Computed values

An O atom (bonded to 1 Ga and 2 Zn; to 1 Ga and 3 Zn without the defect; 2.71 Å from the defect) at an O vacancy (charge +2; the missing O was bonded to 1 Ga and 2 Zn; nearest metals Zn at 2.2 Å, Zn at 2.3 Å, Ga at 2.7 Å, Ga at 3.1 Å and Zn at 3.3 Å) in gallium zinc oxide (amorphous, 1 Ga per 5 Zn) was studied in r2SCAN meta-GGA (remark: not checked against measurements; a learned potential made the glass; includes a lasting rearrangement of the glass; without the cell's charged background, about 0.2 eV higher per unit of positive charge; with the core hole its sign may differ), where its initial-state contribution to the O 1s binding energy shift from the average over O atoms in the defect-free film equals -0.07 eV and its O 1s binding energy shift without final-state effects, relative to the same atom in the absence of the defect equals -0.41 eV.

Within r2SCAN meta-GGA, the Ga-As pair (Ga_Si–As_Si) in alpha-quartz SiO2 in P3_221 (in its lowest form at each charge) (remark: the pair may not be bound; not checked against measurements) is found to have a relaxation volume ΔV_rel of the -2 charge state, Fermi energy at the valence band edge of 24.7 Å3, a relaxation volume in charge state -2 with the Fermi level at the conduction band minimum of -5.1 Å3, a change in formation energy per unit tensile biaxial strain in the (001) plane for charge state -2 with the Fermi level at the valence band maximum of -67 meV/%, a dE_f/dε for uniaxial stress ∥ [100] (ε > 0 in tension, q = -2, E_F = E_VBM, min. over orientations) of -46 meV/% and a strain coefficient of the formation energy (tension positive) for uniaxial loading along [100] with free lateral relaxation, most positive over orientations, charge -2, Fermi level at E_V of -6 meV/%.

Within rev-vdW-DF2 on r2SCAN+rVV10 geometries, single Se atom on free-standing 1L h-BN with a 21.8° 5–7 tilt grain boundary and B–B bonds (the relaxed defect's two sides differ, and one is called the upper) (remark: r2SCAN+rVV10 missed the one such barrier measured; bonds of the sheet break open; partly strain, at r2SCAN+rVV10's lattice constant) is found to have a TS energy for crossing the sheet (free-atom reference) of 2.87 eV and an energy relative to an adatom on the pristine sheet, at the transition state for passing through of 3.53 eV.

Within HSE06 on r2SCAN geometries, Cu on Al's site at the As core of the 30° Shockley partial in AlAs in F-43m (Burgers vector 1/6⟨112⟩, line along ⟨110⟩, glide plane (111), core structure: glide set, with its core atoms paired along the line, one defect per 16.1 Å of line) (remark: the same calculation in r2SCAN missed its lab check in Si; includes the potential of a charged line, which depends on the cell) is found to have an E_b to the dislocation (E_b > 0 attractive), E_F − E_VBM = 0.68 eV of 0.94 eV and an E_b to the dislocation (E_b > 0 attractive), E_F − E_VBM = 1.34 eV of 0.77 eV.

Cleavage along a (111) plane doped with Co at Rh sites in Rh in Fm-3m (4.0 Co per nm² or 1 per 4 primitive cells of the plane, neutral cell, cut between atomic planes 2.19 Å apart) was studied in r2SCAN meta-GGA (remark: not checked against measurements; r2SCAN probably overstates the clean faces' magnetism), where its energy per unit cross-sectional area to cleave into two relaxed surfaces equals 4.49 J/m².

Within r2SCAN meta-GGA, the H-Sn pair (H_i–Sn_Hf) in baddeleyite-type HfO2 (net spin 0 μB at charge -1 and 1 μB at charge -2, in a metastable form at charge -2) (remark: one charge is never the lowest (negative U); the pair isn't bound at some charges; from an extrapolated curve; such values missed their lab check) is found to have a lattice relaxation energy in charge state -2, starting from the relaxed structure of charge state -1 of 0.83 eV and an electron–phonon coupling strength (Huang–Rhys factor) in charge state -2, from the geometry of charge state -1 of 18.

An O atom (bonded to C and Hf; accepting an H bond from O; one of 2 alike) of intact adsorbed Hf(OMe)4 on hydroxylated m-ZrO2(-111) at a bridging OH coverage of 4.5 nm⁻² (coverage 0.75 per nm²) was studied in PBEsol ΔSCF on r2SCAN+rVV10 geometries (remark: its lab check passed, but had no case like this; a bond of the surface opens), where its BE(O 1s) relative to E_vac of the surface prior to adsorption (single-line experimental calibration) equals 535.82 eV and its O 1s core-level shift with respect to the substrate line equals 0.99 eV.

the reaction Ir(cod)(Cp)* + O* → Ir(cyclo[CCH2CH2CHCHCH2CH2CH])(Cp)* + OH* on Ir(211) precovered with 7.7 O per nm² (1.82 nm² cell, cod: 1,5-cyclooctadiene) was studied in harmonic transition-state theory on rev-vdW-DF2 (remark: this method missed its lab check on clean surfaces' barriers; may be too fast, as any rise to the separated fragments isn't counted), where its log₁₀(k_1/s⁻¹), forward step, per site with θ = 1 for each adsorbed reactant, T = 200 °C equals 4.4, its log₁₀(k_1/s⁻¹), forward step, per site with θ = 1 for each adsorbed reactant, T = 300 °C equals 5.9 and its log₁₀(k_1/s⁻¹), forward step, per site with θ = 1 for each adsorbed reactant, T = 400 °C equals 7.1.

Randomly placed Mg atoms on Ta sites in Ta in Im-3m (12.0 per 100 lattice sites) was studied in DFT (PBEsol), where its RMS atomic displacement from lattice sites equals 0.07 Å and its maximum principal strain relative to the perfect crystal at equal volume, in any cell, ±2 percentage points equals 0.3 %.

An O atom (bonded to 1 In and 1 Ga at 1.77 to 2.01 Å) in indium gallium oxide (amorphous, 1 In per 2 Ga) (defect-free, quenched sample 4) was studied in r2SCAN with semicore states (remark: such values missed their lab check; a learned potential made the glass), where its ¹⁷O quadrupole coupling constant (C_Q) equals -6.24 MHz.

Within optB88-vdW//rev-vdW-DF2, the reaction chd* → cyclo[CH2CHCHCHCHCH]* + H* on Ru(0001) precovered with 1.9 (Cp) per nm² (1.59 nm² cell, chd: 1,3-cyclohexadiene) (remark: the same calculation in rev-vdW-DF2 missed its lab check on clean surfaces' barriers; any barrier to entering the layer is left out) is found to have an E_TS − E(gas-phase reactant) of -1.73 eV.

An O atom (of a hydroxyl; neighbours Ga at 1.87 Å (which has 4 O), Ga at 2.26 Å (5 O), In at 2.32 Å (6 O); H at 0.993 Å; 0.99 Å from the defect) at interstitial H (charge +1; as a hydroxyl; nearest metals Zn at 2.3 Å, Zn at 2.4 Å, Ga at 2.4 Å, Ga at 2.5 Å and In at 3.0 Å) in amorphous InGaZnO_x (In/Ga/Zn molar ratio 2/3/1) was studied in LAK on r2SCAN geometries (remark: such values missed their lab check; a learned potential made the glass), where its ¹⁷O quadrupole coupling constant (C_Q) equals -4.61 MHz and its η (EFG) equals 0.63.

Ge on Al's site next to Si on Al's site in wurtzite AlN in P63mc (charge +1, spin 1/2, about Cs symmetry, nucleus: N with 1 Si at 1.72 Å, 2 Al at 1.89 Å and 1 Ge at 2.24 Å, 2.24 Å from the atom with the most spin) was studied in r2SCAN on HSE06 geometries (remark: this charge is never the stable one; in a test radical the isotropic part was over 25% off the all-electron value), where its ¹⁴N Fermi contact hyperfine constant equals 101 MHz and its ¹⁴N anisotropic hyperfine constant b (A∥ = a + 2b) equals 10.4 MHz.

Within r2SCAN with HSE06 band edges + a polaron self-interaction correction, Ca on Si's site in Si2CN4 in Aea2 (with chemical potentials relative to the elements of -4.06 eV for Ca and -2.98 eV for Si) (remark: the host itself is unstable; the chemical potentials are unsure; not converged with the cell's size; not checked against measurements) is found to have a defect formation energy ΔH_D,q (q = -1, E_F = E_V) of 6.49 eV.

Within LAK on r2SCAN geometries, an O atom (bonded to 3 Ga at 1.86 to 1.95 Å) in gallium zinc oxide (amorphous, 2 Ga per 1 Zn) (defect-free, quenched sample 8) (remark: such values missed their lab check; a learned potential made the glass) is found to have a ¹⁷O quadrupole coupling constant (C_Q) of 6.64 MHz.

rutile GeO2 (P42/mnm) containing 2.2×10²¹ cm⁻³ substitutional Ta on Ge sites (6.25% site fraction) (periodic array of neutral dopants, at the undoped r2SCAN lattice, no spin-orbit coupling) was studied in HSE06 on r2SCAN geometries (remark: not checked against measurements), where its mean energy of the lowest Ta d resonance in the majority spin channel of the conduction band relative to the VBM equals 5.93 eV, its lower band edge of the lowest majority-channel Ta d resonance in the conduction band with respect to the VBM equals 5.78 eV, its upper edge of the lowest majority-spin Ta d band in the conduction band, above the VBM equals 6.06 eV, its degree of filling of the lowest majority-spin tantalum d impurity level in the conduction band equals 0.0 % and its share on Ta of the lowest majority-spin Ta d level in the conduction band equals 61 %.

HCN* → CH* + N* on the Al-terminated Ni2Al3(10-11) surface was studied in optB88-vdW//rev-vdW-DF2 (remark: not checked against measurements), where its reaction energy at infinite separation of the adsorbed species equals -1.95 eV.

Within r2SCAN ΔSCF, a metal with a share of the trapped electrons at an O vacancy holding one H (charge -1; with two electrons trapped on metals) in amorphous InGaZnO_x (In/Ga/Zn molar ratio 4/2/3) (remark: not checked against measurements; a learned potential made the glass; most sites may ionize in a larger cell; some sites include a lasting rearrangement of the glass; most sites are probably less stable than at charge +1) is found to have a 1σ spread of the Ga 2p core-level binding-energy shift over 5 sites where that atom is Ga of 0.16 eV and a 1σ spread of the In 3d core-level binding-energy shift over 27 sites where that atom is In of 0.28 eV.

Within HSE06 on r2SCAN geometries, a Ga atom (bonded to 5 O; to 4 O without the defect; 3.59 Å from the defect) at an O vacancy with one H 3.7 Å away (charge -1; as H on metal; the missing O was bonded to 2 In and 1 Ga; the metals nearest to the vacant site are In at 2.0 Å, In at 2.0 Å, In at 3.4 Å, In at 3.4 Å and In at 3.5 Å) in amorphous In-Ga oxide (In:Ga = 3:1) (remark: such values missed their lab check; a learned potential made the glass; metals trap two of the electrons, and in HSE06 such forms are almost never as stable as charge +1) is found to have a NQCC C_Q for Ga-71 of -5.7 MHz.

The ligand transfer Cl* + Zn(C2H5)2 → C2H5* + ZnCl(C2H5), which hands C2H5 to a top Cu atom (originally bonded to 3 Cl) on CuCl surface with (110) orientation (1.60 nm² cell) was studied in rev-vdW-DF2//r2SCAN+rVV10 (remark: not checked against measurements; other bonds change too; the product has a lower form; the whole slab distorted, so it may not be the real surface), where its energy of the separated products relative to the separated reactants equals 0.58 eV and its desorption energy of the gaseous reaction product equals 0.74 eV.

Ru in an interstitial position in magnesium zinc selenide MgZn7Se8 in F-43m (an ordered alloy) was studied in r2SCAN with HSE06 band edges (remark: a lower state may be missing; less sure for a partly filled d or f shell; the host's gap may be too narrow), where its E(2+/1+) - E_VBM equals 0.98 eV, its E_CBM - E(2+/1+) equals 1.51 eV, its E(1+/0) - E_VBM equals 1.62 eV and its E_CBM - E(1+/0) equals 0.88 eV.

Within r2SCAN meta-GGA, a Zn atom (bonded to 4 O; 3.25 Å from the defect) at an O vacancy (charge 0; the missing O was bonded to 3 In and 1 Zn; nearest metals In at 2.2 Å, In at 2.3 Å, Zn at 2.4 Å, Zn at 3.2 Å and Zn at 3.2 Å) in amorphous In-Ga-Zn oxide (In:Ga:Zn = 2:1:3) (remark: not checked against measurements; a learned potential made the glass; it may ionize in a larger cell; includes a lasting rearrangement of the glass; with the core hole its sign may differ) is found to have an initial-state contribution to the Zn 1s binding energy shift from the average over Zn atoms in the defect-free film of 0.41 eV and a Zn 1s binding energy shift without final-state effects, relative to the same atom in the absence of the defect of 0.15 eV.

Within r2SCAN ΔSCF on r2SCAN+rVV10 geometries, a C atom (bonded to 3 H and C; 3.4 Å above the adsorbate-free surface's top heavy atom) of intact adsorbed AlEt3 on bare Co(0001) (coverage 1.19 per nm²) (remark: its lab check passed, but had no case like this; partly dissociated, with a bond stretched by over 18%; at best metastable, as a reacted form is lower) is found to have a C 1s binding energy (referenced to the Fermi level, calibrated to one measured line) of 284.50 eV.

MoO2Cl2 adsorbate on c(2×2) Cl/Cu(100), 0.5 ML Cl at fourfold hollows (coverage 0.99 per nm², intact) was studied in rev-vdW-DF2 (remark: not checked against measurements), where its adsorption energy, defined as E(adsorbate/surface) − E(surface) − E(free adsorbate) equals -0.35 eV.